Calculated properties

monoclinic ZrO2, Te incorporated on the O sublattice (Te_{O}), charge +1, spin 1/2, on the O site with 3 Zr at a mean 2.09 Å, about C1 symmetry, nucleus: Zr with 6 O at 2.04 to 2.31 Å and 1 Te at 2.71 Å, 2.71 Å from the atom with the most spin by PBEsol on HSE06 geometries (remark: this charge is never the stable one; the isotropic part lacks core polarization) → Zr-91 spin-dipolar hyperfine constant A_dip (A∥ = A_iso + 2A_dip) -13.0 MHz